| Crystal | Symmetry | Theory | Modulus of elasticity in shear [GPa] | Elastic modulus (E) [GPa] | measured |
|---|---|---|---|---|---|
| zavaritskite (bismuth oxide fluoride) | No. 129 | r2SCAN | 33 | 88 | - |
| Zr2NbC2 | C2/m | r2SCAN | 103 | 261 | - |
| Sc7Ga2Te2 | Imm2 | r2SCAN+rVV10 | 43 | 107 | - |
| bismuth-I | - | r2SCAN+rVV10 | 17 | 44 | shear modulus 12 GPa (static), Young's modulus 31.7 GPa (in tension) |
| Th2Zn17-type Fe₁₇Y₂ | - | r2SCAN | 73 | 187 | - |
| Ta3NbW | C2/m | r2SCAN | 63 | 173 | - |
| hexagonal Al₃Ge₂Lu₃Pt | No. 189 | r2SCAN+rVV10 | 69 | 171 | - |
| tetragonal B₃Cr₅ | No. 140 | r2SCAN | 216 | 527 | - |